Simulation summary

Formula & Symmetry & System & Method & Result \\
\hline
ordered BeSn0.5Si0.5As2 & #82 & for T = 600 K & r²SCAN & cutoff frequency for 50% of the phonon heat transport in 100 nm grains 74 cm⁻¹; cutoff frequency for 90% of the phonon heat transport in 100 nm grains 154 cm⁻¹ \\
Cr3O4 & I41/amd & at 600 K & r²SCAN+U & intragranular κ_lat along the a axis (grain size 100 nm) 5.6 W/mK; lattice thermal conductivity along the b axis within a single 100 nm grain 5.6 W/mK; intragranular κ_lat along the c axis (grain size 100 nm) 3.6 W/mK \\